Simulation summary

According to WC, the (010) surface of Ag2AuGaF6 (C2/m) (4.3 Å film) has a computed band gap of 1.96 eV.